| Crystal | System | Theory | Remark | Result |
|---|---|---|---|---|
| amorphous In-Ga-Zn oxide (In:Ga:Zn = 2:2:1) | O atom (bonded to 4 In; 3.68 Å from the defect) at interstitial H (charge -1; as H on metal; nearest metals Zn at 1.6 Å, In at 2.0 Å, In at 3.3 Å, Ga at 3.4 Å and In at 3.6 Å) | HSE06 on r2SCAN geometries | such values missed their lab check; a learned potential made the glass; usually not the lowest form at this charge; includes a lasting rearrangement of the glass | C_Q(¹⁷O) -2.72 MHz |
| amorphous mixed oxide of indium, gallium and zinc in the atomic proportions 1:3:6 | O atom (neighbours Ga at 1.84 Å (which has 4 O), Zn at 2.04 Å (4 O), Zn at 2.06 Å (4 O), In at 2.20 Å (6 O); 3.68 Å from the defect) at an O vacancy (charge +2; the missing O was bonded to 2 In, 1 Ga and 1 Zn; nearest metals In at 2.0 Å, Zn at 2.2 Å, Ga at 2.3 Å, In at 2.7 Å and Zn at 3.3 Å) | LAK on r2SCAN geometries | such values missed their lab check; a learned potential made the glass; includes a lasting rearrangement of the glass | C_Q(¹⁷O) -3.10 MHz; electric-field-gradient (EFG) asymmetry η 0.59 |
| a-InGaZnO4 cooled at a rate of 3 × 10¹² K/s | O atom (bonded to 3 Ga; 3.38 Å from the defect) at interstitial H (charge -1; as H on metal; nearest metals Ga at 1.6 Å, Zn at 2.0 Å, Zn at 2.4 Å, Ga at 3.1 Å and Zn at 3.1 Å) | LAK on r2SCAN geometries | such values missed their lab check; a learned potential made the glass; usually not the lowest form at this charge | C_Q(¹⁷O) 5.26 MHz |
| amorphous Ga-Zn oxide (Ga:Zn = 1:5) | O atom (bonded to 4 Zn; 2.86 Å from the defect) at an O vacancy holding one H (charge +1; as H on metal; the missing O was bonded to 4 Zn; nearest metals Zn at 1.7 Å, Zn at 2.1 Å, Zn at 2.7 Å, Zn at 2.7 Å and Ga at 3.2 Å) | HSE06 on r2SCAN geometries | such values missed their lab check; a learned potential made the glass | C_Q(¹⁷O) -2.53 MHz |